DFT results

* Ti2Sn intermetallic (P6_3/mmc): AM05 calculated E_gap 0.00 eV
* La2YCu3O6 (C2/m): DFT (r2SCAN) (remark: doubtful) conduction-band effective mass 0.75 m_0
* Mn2Fe2PtNi3 (I4mm): DFT-PBEsol formation energy per atom -0.04 eV atom⁻¹
* FeGe2 (I4/mcm), +0.75% uniaxial strain along [001]: DFT (r2SCAN) DOS within ~0.2 eV of EF 0.402 states/eV per atom, spin polarization near the Fermi level -8.91 %, largest single-site spin moment (m_max) 1.980 μ_B, strain energy 0.624 meV per atom, uniaxial stress (tension positive) 1.839 GPa [experiment: unstrained FeGe2 (I4/mcm): ordered moment 1 μB (for Fe, 4.2 K, approximate)]
* Mg4LaAl3 intermetallic (P4/mmm): hybrid DFT (HSE06) mean atomic volume 24.1 A^3/atom
* U3RuRh2Sn3 intermetallic (P-6), biaxially strained by +1% in the (0001) plane: BEEF-vdW mean atomic volume 21.7 A^3/atom
* calcium silver bismuth sulfide Ca2AgBiS4 (P2/m), lattice fixed to that of Ca2AgBiSe4: hybrid DFT (HSE06) calculated Eg^dir 1.975 eV
* niobium trisulphide (Cmcm): DFT (r2SCAN) DOS within ~0.2 eV of EF 0.247 states/eV per atom
* ReMoPAs3 (Cm): DFT-PBEsol formation energy per atom -0.23 eV atom⁻¹
* LiAg2PCl6 (R3), biaxially strained by -2% in the (0001) plane: HSE06+D3 calculated Eg^dir 4.416 eV, strain energy 1.492 meV per atom, average in-plane stress (tensile positive) -0.321 GPa
* neon (Fm-3m): vdW-DF3-opt2 mean atomic volume 19.2 A^3/atom
* PdIrSi2 (P4mm): DFT-PBEsol mean atomic volume 13.8 A^3/atom